Simulation summary

When the (10-10) surface of LaPdAg2In4 (R-3m) (5.4 Å film) is calculated with r2SCAN+SOC (remark: doubtful: it includes the strain energy of another functional's geometry), the surface formation energy is 0.77 J/m^2.
We ran r2SCAN+SOC on a (100)-oriented surface of Pd3S (No. 63) (7.3 Å thick film) and found that its electron work function is 4.14 eV.